Computed values

Ru5Ni3 (P3m1) was studied in PBEsol, where its lattice constant a equals 2.652 Å and its lattice constant c equals 16.32 Å.